Crystal, Space group, System, Theory, Result
(100) perovskite YTiO3 surface, -, -, r2SCAN, specific surface energy 1.32 J/m2
NbNiB3, Cmcm, (010) surface, r2SCAN, specific surface energy 1.76 J/m2
(10-2) Bi3SbS6 surface, "P2_1/m, no. 11", -, r2SCAN+D4, specific surface energy 0.27 J/m2
(121) Ca8Ti7SiO24 surface, "I4/m, no. 87", -, r2SCAN, specific surface energy 1.16 J/m2
Mg3Ga, Pm-3m, -, r2SCAN, B_0 47 GPa
BeGeN2, "Pca2_1, no. 29", -, r2SCAN, modulus of elasticity in shear 144 GPa; Young's modulus 343 GPa
Y7Al24VO48, "P1, no. 1", -, r2SCAN, average volume per atom 10.6 A^3/atom
Y3AlN, Pm-3m, -, PBEsol, B_0 95 GPa